DFT results

| Crystal | Space group | System | Theory | Remark | Result |
|---|---|---|---|---|---|
| polydymite (trinickel tetrasulfide) | - | - | r2SCAN | - | max. atomic moment 0.47 μ_B; net magnetization 0.03 T; Fermi-level spin polarization magnitude 60 % |
| Cu2SiSe2S | Cmc2_1, #36 | - | r2SCAN+rVV10 | - | formation enthalpy -0.40 eV/atom |
| potassium sodium tin selenide (K3NaSn2Se) | Fd-3m, #227 | (331) face | r2SCAN+rVV10 | perhaps lowered by a distortion | E_surf 0.35 J m-2 |
| Zr-Ta-Ru compound ZrTaRu2 | Fm-3m, #225 | - | r2SCAN | the magnetic order is undecided | max. atomic moment 0.22 μ_B; net magnetization 0.06 T; Fermi-level spin polarization magnitude 46 %; ferromagnetic stabilization energy relative to the lowest competing magnetic order 1 meV per magnetic atom |